First-principles data

r²SCAN ΔSCF predicts that an amorphous multicomponent oxide with In, Ga and Zn cations in a mole ratio of 1:4:1 (non-defective cell, melt-quench realization 8) (remark: such values missed their lab check; a learned potential made the glass) has a shift in the average binding-energy separation (O 1s minus In 3d) with respect to crystalline In2O3 of 0.25 eV, a change in the average O 1s − Ga 2p binding energy difference relative to crystalline β-Ga2O3 of -0.18 eV and a shift in the average binding-energy separation (O 1s minus Zn 2p) with respect to crystalline ZnO of -0.16 eV.